Simulation summary

compound & space group & case & method & remark & ionisation energy [eV] & measured \\
\hline
zirconium dioxide & - & (010) slab, thickness of about 8 Å, with substitution of the outermost Zr by Sn & DFT-PBEsol & - & 5.9 & - \\
alpha-tin monoxide & - & 2D sheet, 4 layers thick & PBE+D3(BJ) & - & 4.2 & SnO (P4/nmm): ionisation energy = 4.65 eV (film, p-type, measured in air, photoelectron spectroscopy in air) \\
HgMg$_{4}$Te$_{5}$ & I$\bar{4}$, No. 82 & (1 0 0)-oriented surface, thickness t = 10.2 Å & DFT-r2SCAN & - & 5.8 & - \\
In$_{3}$AlGa$_{2}$N$_{6}$ & P31m, No. 157 & (10$\bar{1}$0)-oriented surface, thickness t = 15.2 Å & HSE06@PBE & - & 6.0 & - \\
MgZn$_{3}$O$_{4}$ & R$\bar{3}$m, No. 166 & (11$\bar{2}$0)-oriented surface, thickness t = 4.6 Å & HSE03 & doubtful: the step to a band edge, which was taken from another method's bands, may not hold here & 5.2 & - \\
In$_{2}$SeS & Cm, No. 8 & 2D sheet, 1-layer slab & PBE+D3(BJ) & doubtful & 6.2 & - \\
CsCl-type cesium iodide & - & (1 1 0)-oriented surface, thickness t = 6.6 Å & PBE+rVV10L & - & 5.0 & CsI (Pm-3m): ionisation energy = 6.45 eV (photoelectric threshold) \\
Cd2SeTe & P3m1 & (11-20) surface, 8.9 Å film & SCAN & - & 5.8 & - \\